First-principles data

crystal; system; theory; remark; result
fcc Cu(001)/O/fcc Cu(001) junction with 3.5 O atoms per nm²; stacking from bottom to top, close-packed rows parallel; GGA-PBEsol; "the same calculation in r2SCAN missed its lab check; an idealized interface"; minimum work of separation 2.66 J/m2
Σ57 [1-10](774) symmetric tilt GB in body-centered cubic molybdenum; -; RPBE; not checked against measurements; separation work 3.75 J/m2
the Σ9 (552)/(-1-12)[1-10] asymmetric tilt grain boundary in bcc W; -; RPBE; "not checked against measurements; the cut leaves faces that lie above the crystal's plain ones"; separation work 4.52 J/m2